{"compound": "Si(110) with H termination away from the reaction site", "system": "reaction PH3(g) → PH2* + H* (dissociative adsorption) at two top atoms that surface each other across a trough (bare Si and bare Si), slab model with a 1.25 nm² lateral cell", "method": "ωB97M-V//r2SCAN+rVV10", "remark": "not checked against measurements", "E_ads before reaction (negative = bound) [eV]": -1.21, "reaction energy relative to the separated reactants [eV]": -2.87}
{"compound": "amorphous SiO2 slab with an areal density of 4.1 OH per nm²", "system": "etch step (*O)2SiF2 + HF(g) → (*O)SiF3 + *OH (HF breaking the Si-O back bond; once the site has reacted with 1 HF), initial Si site coordination: 2 F at 1.57/1.57 Å + 2 O at 1.61/1.61 Å, A_cell = 1.45 nm²", "method": "ωB97M-V//r2SCAN+rVV10", "remark": "not checked against measurements; one patch of a glass that a learned potential made; one site of one small amorphous model; the surface is metastable, as it has a lower form", "E_ads before reaction (negative = bound) [eV]": -0.66, "reaction energy from the separated reactants to the product [eV]": -0.53, "minimum ΔE_rxn over the sites sampled (separated reactants → product) [eV]": -0.58}
{"compound": "Si0.5Ge0.5(100) (2×1) reconstruction with one H on each atom of the dimers", "system": "etch step (*Ge)SiF3 + HF(g) → *GeH + SiF4(g) (HF breaking the last Si-Ge back bond; once the site has reacted with 2 HF), reactant-state bonds at one Si centre: r(Si–F) = 1.58/1.59/1.59 Å, r(Si–Ge) = 2.37 Å, cell area = 1.22 nm²", "method": "r2SCAN+rVV10", "remark": "not checked against measurements; one random arrangement of the alloy", "E_ads before reaction (negative = bound) [eV]": -0.28, "ΔE (separated reactants → separated products) [eV]": -1.34, "ΔE_rxn (separated reactants → adsorbed products, before desorption) [eV]": -1.63, "energy of the desorbed gaseous product relative to its adsorbed state [eV]": 0.29}